Computed values

Co3Al (space group Fm-3m) by LDA → net spin moment 0.9 μB per atom
tetragonal Mg4ScAg (space group P4/mmm) by MACE-MPA-0 (machine-learned potential) (remark: without LO-TO splitting) → highest optical phonon frequency at Γ 221 cm^-1